First-principles data

gas-phase reaction SnH3(nPr) → SnH4 + propene
functional: transition-state theory on r2SCAN-D4//PBE0-D3(BJ)
remark: not checked against measurements
log10 of the first-order rate coefficient at the high-pressure limit, in s⁻¹, at 200 °C: -20.9
log10 of the first-order rate coefficient at the high-pressure limit, in s⁻¹, at 300 °C: -14.9
log10 of the first-order rate coefficient at the high-pressure limit, in s⁻¹, at 400 °C: -10.6

gas-phase reaction SiHCl3 → SiCl2 + HCl
functional: transition-state theory on ωB97M(2)//PBE0-D3(BJ)
remark: not checked against measurements
log10 of the first-order rate coefficient at the high-pressure limit, in s⁻¹, at 200 °C: -18.8
log10 of the first-order rate coefficient at the high-pressure limit, in s⁻¹, at 300 °C: -13.0
log10 of the first-order rate coefficient at the high-pressure limit, in s⁻¹, at 400 °C: -9.0